| crystal | symmetry | functional | lowest ω_opt(Γ) (< 0 if imaginary) [cm^-1] |
|---|---|---|---|
| Rh4Zn3Sb | I4/mmm | DFT-PBEsol | 115.2 |